Simulation summary

DFT (r2SCAN) run on BaSrLa2Au4Sn4 [C2/m, #12] finished: E_form = -0.86 eV/atom
hybrid DFT (HSE06) run on Ta2Al [Cmcm, #63] finished: E_form = -0.20 eV/atom; vs expt.: Ta2Al (P42/mnm): formation enthalpy -34.2 kJ/mol (298 K, Knudsen effusion mass spectrometry)
DFT-PBEsol run on ordered Mg0.5Zn0.5Se [Pmma, #51] finished: E_form = -0.86 eV/atom
SCAN+rVV10 run on Ge2In2STe4 [P-3m1, #164] (remark: doubtful: the cell isn't fully relaxed) finished: E_form = -0.19 eV/atom